PBEsol on HSE06 geometries gives Ca on Ga's site next to Cd on Ga's site in wurtzite GaN (space group P63mc) (charge +1, spin 3/2, about C1 symmetry, nucleus: Ga with 4 N at 1.91 to 1.94 Å, 5.45 Å from the atom with the most spin) (remark: a state with opposed spins is lower; the ground state is unsure; the isotropic part lacks core polarization) a ⁶⁹Ga isotropic hyperfine coupling of -26.8 MHz and a b(⁶⁹Ga) (axial hf term, A∥ = a + 2b) of -0.36 MHz.